CeCo5P3 [Cmcm] was studied in DFT-PBE, where its density equals 7.55 g/cm³, its cohesive energy equals 5.24 eV/atom and its states at Fermi level equals 0.60 per eV per atom.
Within DFT-PBE, LaEuAl2O6 [R32] is found to have a net moment of 0.60 μB/atom.
Within HSE06+D3, Pd3TeO6 [R-3m] is found to have a calculated least direct gap of 2.37 eV and a density of 6.74 g/cm³.
Within DFT-HSE06, Cs2NiSbAs [Ama2] is found to have a calculated band gap of 1.51 eV.
Within DFT-HSE06, WO3 [P6mm] is found to have a net moment of 0.00 μB/atom.
AlHTe [Pca21] was studied in DFT-HSE06, where its net moment equals 0.00 μB/atom.
Within r2SCAN+U, Na2AgFe3O6 [R-3m] is found to have a density of 5.14 g/cm³ and an energy above competing phases of -1 meV/atom.
Cs3AcV2O8 [P-3m1] was studied in DFT-HSE06, where its calculated least direct gap equals 5.14 eV.
MgCN2 [R-3m] (spin-paired calculation) was studied in r2SCAN+rVV10, where its shear modulus equals 26.3 GPa and its Young's modulus equals 73.1 GPa.
Within DFT-r2SCAN, ScMn2B2 [I4/mmm] (spin-paired calculation) is found to have a volume of 10.3 Å³/atom.
Within r2SCAN+rVV10, Cs2PdAs2 [Cmcm] is found to have a density of 5.23 g/cm³, an energy above competing phases of -74 meV/atom and a cohesive energy of 3.08 eV/atom.
MoB2O6 [P1] was studied in DFT-r2SCAN, where its energy of formation equals -2.29 eV/atom.